Task: estimate the r2SCAN result for an In atom (with a share of the trapped electrons; neighbours O at 2.16, 2.18, 2.43 and 2.59 Å; nearest metal Ga at 2.75 Å; 1.73 Å from the defect) at an O vacancy holding one H (charge -1; as H on metal; the missing O was bonded to 1 In, 1 Ga and 1 Zn; nearest metals Ga at 1.4 Å, In at 1.7 Å, Zn at 2.2 Å, Zn at 3.3 Å and In at 3.5 Å) in amorphous InGaZnO4 (a-InGaZnO4) (remark: a learned potential made the glass; metals trap two of the electrons, and in HSE06 such forms are almost never as stable as charge +1).
Answer: gain of s electrons in the atom's sphere (relative to the same atom without the defect) 0.17

Q: What does r2SCAN+rVV10 give for the reaction PH3 → PH2* + H* (with the H going to the surface's O) on amorphous HfO2 with 6.7 OH/nm² (in-plane cell area 1.19 nm²) (remark: one patch of a glass that a learned potential made; other bonds change too)?
A: The H-O distance at the transition state (a bond that the reaction forms) is 1.21 Å, the P-Hf distance at the transition state (a bond that the reaction forms) is 2.81 Å, the P-H distance at the transition state (a bond that the reaction breaks) is 1.77 Å, the lower bound on the transition state's imaginary frequency is 771 cm-1 and the zero-point correction to the transition-state energy (relative to the separated reactants) is -0.01 eV.